Computed values

rhombohedral Li1 O3 Re1 (R3c) was studied in DFT-r2SCAN, where its volume per atom equals 10.0 Å3/atom.

Within r2SCAN+rVV10, cubic H6 Os1 Pb2 (Fm-3m) is found to have a volume per atom of 11.8 Å3/atom.